Simulation summary

With DFT (r2SCAN), we obtain for LiAgAuSn (space group F-43m) (remark: doubtful) a mean Fermi velocity of 11.86 10⁵ m/s.
With PBE0@PBE, we obtain for a 2D form of Sn2SSe an ionization energy of 4.65 eV.
With DFT (r2SCAN), we obtain for MnTeO3 (space group Pnma) a magnetic moment of 0.00 μB per atom.
With vdW-DF2, we obtain for PdCo2 (space group Immm) (remark: doubtful: it relaxed to a cell whose proportions differ from the given one's by over 8%) a volume of 13.9 Å³ per atom.